Computed values

Q: What does HSE06 on r²SCAN geometries give for a Ga atom (neighbours O at 1.84, 1.86, 1.88 and 1.88 Å; nearest metal In at 2.93 Å; 2.84 Å from the defect) at interstitial H (charge +1; as a hydroxyl; nearest metals Ga at 2.5 Å, Zn at 2.5 Å, Zn at 2.7 Å, Ga at 2.7 Å and Ga at 2.8 Å) in amorphous InGaZnO4 (remark: such values missed their lab check; a learned potential made the glass; includes a lasting rearrangement of the glass)?
A: The gallium-71 quadrupolar coupling C_Q is 19.3 MHz and the asymmetry parameter of the nuclear quadrupole interaction is 0.46.